When AlInS3 in P63/mmc, #194 ((10-10)-plane biaxial strain: +2%, cell clamped out of plane) is calculated with PET-MAD-S 1.6 (machine-learned potential), the strain energy Es is 9.377 meV/atom and the mean in-plane normal stress in the tension-positive convention is 3.455 GPa.
We ran HSE06+BSE on orthorhombic tridymite (SiO2) in C2221 and found that its EB of the lowest-lying direct exciton is 1.368 eV and its BSE refractive index at 589 nm is 1.536. Measurements on SiO2 (amorphous) find a refractive index of 1.46 (infrared). Measurements on SiO2 (α-quartz, P3121) find an exciton binding energy of 0.6 eV (single crystal, approximate, absorption edge minus first exciton peak).
We ran WC on Pb4SbAsBr2 in I-4m2 (+3% biaxial strain in the (001) plane) and found that its calculated energy gap is 0.0 eV.
When ZnNiY2 in P21/m, #11 (+1.6% axial strain in the [001] direction) is calculated with PBEsol, the atomic volume is 21 A^3/atom.
When Sc2SbS in R-3m, #166 is calculated with LAK (remark: doubtful: it includes the strain energy of another functional's geometry), the heat of formation is -1.4 eV per atom.
When Cu3NiCo4 in R-3m, #166 (at p = 7.5 GPa) is calculated with r²SCAN, the net magnetic moment μ is 0.9 μB/atom.
When NaRhF6 in R-3 is calculated with r²SCAN (remark: doubtful: the cell may not be fully relaxed), the atomic volume is 14 A^3/atom.
When LiAu3La4 in Pmm2, #25 is calculated with LDA (remark: doubtful: it includes the strain energy of another functional's geometry), the heat of formation is -0.5 eV per atom.
We ran PBEsol on CdCu2SiSe4 in I-42m, #121 and found that its calculated lowest direct band-gap energy E_dir is 0.342 eV.
We ran EAM (force field) on TiCo4Al3 in I4/mmm (at 9 GPa) and found that its atomic volume is 13 A^3/atom.
We ran r²SCAN on Cd2Sn2PbTe5 in I4mm, #107 and found that its calculated energy gap is 0.0 eV.
When PtPdRb2O4 in Amm2, #38 ((100)-plane biaxial strain: +2.4%, cell clamped out of plane) is calculated with PBEsol+DMFT, the maximum dynamically screened moment of a d shell in the paramagnetic state is 0.061 μB, the maximum instantaneous local moment of a d shell is 0.906 μB and the m*/m_band is 1.007.
When SnPt2U2 in P4/mbm, #127 is calculated with optPBE-vdW, the net magnetic moment μ is 0.8 μB/atom.
When Al6GaBN8 in P3m1, #156 is calculated with HSE06+BSE, the BSE refractive index at 589 nm is 2.266.
When Zn4BeMgS6 in Cm, #8 (+2% axial strain in the [100] direction) is calculated with EV93, the calculated energy gap is 3.2 eV.
We ran LDA on Cu6Sn in R-3m (+2.25% biaxial strain in the (10-10) plane, other dimensions held) and found that its electronic density of states near the Fermi level (within about 0.2 eV) is 0.298 states/eV per atom.
When ZnPbSrSb2 in Cmc21, #36 is calculated with LDA, the calculated energy gap is 0.0 eV.
We ran r²SCAN+D3(BJ) on C8H7BrO2 in P-1, #2 ((001) plane strained biaxially by +2%) and found that its strain energy Es is 0.400 meV/atom and its mean in-plane normal stress in the tension-positive convention is 0.222 GPa.
When Cd2PbSe2Te in P3m1, #156 is calculated with HSE06, the calculated energy gap is 0.3 eV.
When C8H9NSe in P-1, #2 (at p = 1.5 GPa) is calculated with HSE06+D3(BJ), the calculated lowest direct band-gap energy E_dir is 2.802 eV.
When Cu3Pd5 in I4mm, #107 (in the Ag5Cu3 lattice) is calculated with PET-MAD-S 1.6 (machine-learned potential), the Hill-averaged shear modulus GH is 36.78 GPa, the Hill Young's modulus EH is 97.42 GPa, the elastic stiffness constant C11 is 132.9 GPa, the elastic stiffness constant C12 is 68.61 GPa, the elastic stiffness constant C13 is 77.98 GPa and the elastic stiffness constant C33 is 117.0 GPa.
We ran HSE06 on Ca2SnO4 (calcium orthostannate) in I4/mmm, #139 and found that its calculated energy gap is 4.6 eV. Experimentally, Ca2SnO4 (Pbam) has a band gap of 5.05 eV.
When SnSr2S3 in C2/c, #15 is calculated with PBEsol, the atomic volume is 26 A^3/atom.
We ran EAM (force field) on CuNi9Fe2 in P4/mmm, #123 and found that its bulk modulus B is 162 GPa.
We ran PBEsol on Zn2HgPbSe4 in P3m1, #156 and found that its direction-averaged hole mass mh (harmonic mean) is 0.632 mₑ.
When AlTa2V3 in P4/mmm, #123 is calculated with r²SCAN, the crystal density is 9.839 g/cm³, the average nearest-neighbor distance is 2.698 Å, the cell parameter a is 3.199 Å, the cell length c is 8.936 Å and the mean Ta-site bond distance (CN = 14) is 2.899 Å.
When GaAgSO in P1, #1 (ordered, space group P1, 60% unlike pairs) is calculated with HSE06 (remark: doubtful: a label or description may not fit the structure that was computed), the photon energy at which the absorption coefficient reaches 10 μm⁻¹ is 3.687 eV, the power reflection coefficient at 589 nm is 17.10 %, the RI at 589 nm is 2.410, the extinction coefficient at 589 nm is 0.001, the RI at 193 nm is 2.384 and the extinction coefficient at 193 nm is 1.135.
When AgCo4Ir in P3m1, #156 is calculated with HSE06, the net magnetic moment μ is 1.4 μB/atom.
We ran r²SCAN on Hf2CoAl4 in Cm (on the lattice of Ti2CoAl4) and found that its calculated energy gap is 0.0 eV.
We ran MEAM (force field) on Mn5Fe in Cm (-1.6% biaxial strain in the (100) plane) and found that its atomic volume is 12 A^3/atom.
We ran PBEsol on Cu5AgNi2 in C2/m, #12 ((010) plane strained biaxially by -1%) and found that its atomic volume is 12 A^3/atom.
We ran r²SCAN on ZnBeSeTe in Pmm2, #25 ((010) plane strained biaxially by -2%) (remark: without LO-TO splitting) and found that its highest phonon wavenumber at q = 0 (without LO–TO splitting) is 494 cm⁻¹.